DFT results

Q: What does r2SCAN+rVV10 give for TiFe4Al8 in I4/mmm (at 5 GPa) (remark: doubtful)?
A: The D(E) averaged from about 0.4 eV below to about 0.4 eV above E$_F$ is 0.435 states/eV per atom, the spin polarisation near the Fermi level is -25.06 % and the highest spin moment of any atom is 1.784 Bohr magnetons.

Q: What does r2SCAN+rVV10 give for Mo$_2$Re$_2$S$_7$Se in P3m1, trigonal (under 2 GPa)?
A: The D(E) averaged from about 0.4 eV below to about 0.4 eV above E$_F$ is 0.472 states/eV per atom.

Q: What does HSE06 give for La$_2$Fe$_{17}$ in R$\bar{3}$m, rhombohedral ((0001)-plane biaxial strain: -2%)?
A: The D(E) averaged from about 0.4 eV below to about 0.4 eV above E$_F$ is 0.400 states/eV per atom, the spin polarisation near the Fermi level is -41.97 % and the highest spin moment of any atom is 2.998 Bohr magnetons.

Task: estimate the r2SCAN result for Ta$_2$IrAl$_3$ in P6$_3$/mmc, hexagonal (under 4 GPa).
Answer: D(E) averaged from about 0.4 eV below to about 0.4 eV above E$_F$ 0.481 states/eV per atom